Simulation summary

## ZnNiTe (R3m)
r²SCAN+rVV10 results
interband part of Im ε(ω) at a photon energy of 3 eV: 6.2
interband part of Im ε(ω) at a photon energy of 5 eV: 8.6

## ScCuIn2 (Cmcm)
r2SCAN meta-GGA results
interband part of Im ε(ω) at a photon energy of 0.5 eV: 34
interband part of Im ε(ω) at a photon energy of 0.75 eV: 35
interband part of Im ε(ω) at a photon energy of 1 eV: 34
interband part of Im ε(ω) at a photon energy of 1.25 eV: 28
interband part of Im ε(ω) at a photon energy of 1.5 eV: 30
interband part of Im ε(ω) at a photon energy of 2 eV: 19

## SrPd2Sn2 (P2_1/m)
r2SCAN meta-GGA results
interband part of Im ε(ω) at a photon energy of 0.5 eV: 46
interband part of Im ε(ω) at a photon energy of 0.75 eV: 55
interband part of Im ε(ω) at a photon energy of 1 eV: 39
interband part of Im ε(ω) at a photon energy of 1.25 eV: 29
interband part of Im ε(ω) at a photon energy of 1.5 eV: 18
interband part of Im ε(ω) at a photon energy of 2 eV: 8.7

## CaPdGa2 (Cmcm)
r2SCAN meta-GGA results
interband part of Im ε(ω) at a photon energy of 0.5 eV: 49
interband part of Im ε(ω) at a photon energy of 0.75 eV: 36
interband part of Im ε(ω) at a photon energy of 1 eV: 27
interband part of Im ε(ω) at a photon energy of 1.25 eV: 23
interband part of Im ε(ω) at a photon energy of 1.5 eV: 18
interband part of Im ε(ω) at a photon energy of 2 eV: 14

## LaSnOS2 (P4/nmm)
r2SCAN meta-GGA results
interband part of Im ε(ω) at a photon energy of 3 eV: 4.4
interband part of Im ε(ω) at a photon energy of 5 eV: 6.1

## La5RuSn3 (P6_3/mcm)
r2SCAN meta-GGA results
interband part of Im ε(ω) at a photon energy of 3 eV: 13
interband part of Im ε(ω) at a photon energy of 5 eV: 8.2

## Y2Mg3Cu2 (C2/m)
r2SCAN meta-GGA results
interband part of Im ε(ω) at a photon energy of 3 eV: 6.3
interband part of Im ε(ω) at a photon energy of 5 eV: 4.5

## Mg3NiPt2In3 (P-62m)
r2SCAN meta-GGA results
interband part of Im ε(ω) at a photon energy of 0.5 eV: 89
interband part of Im ε(ω) at a photon energy of 0.75 eV: 50
interband part of Im ε(ω) at a photon energy of 1 eV: 40
interband part of Im ε(ω) at a photon energy of 1.25 eV: 41
interband part of Im ε(ω) at a photon energy of 1.5 eV: 30
interband part of Im ε(ω) at a photon energy of 2 eV: 17

## ScHf5Fe6 (Immm)
r2SCAN meta-GGA results
interband part of Im ε(ω) at a photon energy of 0.5 eV: 1.8
interband part of Im ε(ω) at a photon energy of 0.75 eV: 5.7
interband part of Im ε(ω) at a photon energy of 1 eV: 16
interband part of Im ε(ω) at a photon energy of 1.25 eV: 20
interband part of Im ε(ω) at a photon energy of 1.5 eV: 21
interband part of Im ε(ω) at a photon energy of 2 eV: 27

## AgIn6Sn (P-1)
r2SCAN meta-GGA results
interband part of Im ε(ω) at a photon energy of 0.5 eV: 169
interband part of Im ε(ω) at a photon energy of 0.75 eV: 116
interband part of Im ε(ω) at a photon energy of 1 eV: 71
interband part of Im ε(ω) at a photon energy of 1.25 eV: 45
interband part of Im ε(ω) at a photon energy of 1.5 eV: 32
interband part of Im ε(ω) at a photon energy of 2 eV: 16

## FePt2Ag (R-3m)
r2SCAN meta-GGA results
interband part of Im ε(ω) at a photon energy of 0.5 eV: 58
interband part of Im ε(ω) at a photon energy of 0.75 eV: 36
interband part of Im ε(ω) at a photon energy of 1 eV: 29
interband part of Im ε(ω) at a photon energy of 1.25 eV: 22
interband part of Im ε(ω) at a photon energy of 1.5 eV: 21
interband part of Im ε(ω) at a photon energy of 2 eV: 16

## Ti2P (P-62m)
r2SCAN meta-GGA results
interband part of Im ε(ω) at a photon energy of 0.5 eV: 47
interband part of Im ε(ω) at a photon energy of 0.75 eV: 41
interband part of Im ε(ω) at a photon energy of 1 eV: 35
interband part of Im ε(ω) at a photon energy of 1.25 eV: 47
interband part of Im ε(ω) at a photon energy of 1.5 eV: 47
interband part of Im ε(ω) at a photon energy of 2 eV: 22

## Y2HfInN (P4/mmm)
r2SCAN meta-GGA results
interband part of Im ε(ω) at a photon energy of 0.5 eV: 6.0
interband part of Im ε(ω) at a photon energy of 0.75 eV: 4.1
interband part of Im ε(ω) at a photon energy of 1 eV: 11
interband part of Im ε(ω) at a photon energy of 1.25 eV: 17
interband part of Im ε(ω) at a photon energy of 1.5 eV: 20
interband part of Im ε(ω) at a photon energy of 2 eV: 22

## SrIr2GeSi (P4/nmm)
r2SCAN meta-GGA results
interband part of Im ε(ω) at a photon energy of 3 eV: 9.9
interband part of Im ε(ω) at a photon energy of 5 eV: 5.4

## Ba2GeSi (Amm2)
r2SCAN meta-GGA results
interband part of Im ε(ω) at a photon energy of 3 eV: 14
interband part of Im ε(ω) at a photon energy of 5 eV: 6.3

## Sr2Au2Ge (C2/m)
r2SCAN meta-GGA results
interband part of Im ε(ω) at a photon energy of 3 eV: 5.7
interband part of Im ε(ω) at a photon energy of 5 eV: 4.5